Computed values

* LaCo2Ni2Zn [Ama2]: SCAN (remark: doubtful: it includes the strain energy of another functional's geometry) ΔH_mix relative to LaNi4Zn (P-6m2) and LaCo4Zn (P-6m2) 13.11 meV atom⁻¹